First-principles data

Formula & Case & Functional & Remark & Favoured charge state with the Fermi energy at the 4H-SiC VBM [e] & q(EF = EC), 4H-SiC [e] \\
\hline
Si dangling bond (backed by three C) with P in place of the Si near the interface of SiO2 on the polar faces of 4H-SiC (model 3) & 0.7 Å into the 4H-SiC from interface 1, the Si face, (0001), of 4H-SiC against SiO2 & TASK & one site in one model; shallow levels aren't counted & 1 & 0.00 \\